rock-salt magnesium oxide, oxygen interstitial (O<sub>i</sub>), charge +1, spin 1/2, about C2h symmetry, nucleus: Mg with 6 O at 1.94 to 2.17 Å, 1.95 Å from the atom with the most spin, mean of 4 alike; HSE (remark: the isotropic part lacks core polarization); principal value of A(²⁵Mg) with the lowest magnitude: 0.77 MHz; ²⁵Mg A-tensor eigenvalue ranked second by absolute value: 1.59 MHz; ²⁵Mg HFC principal component A<sub>ii</sub> (largest in magnitude): 1.65 MHz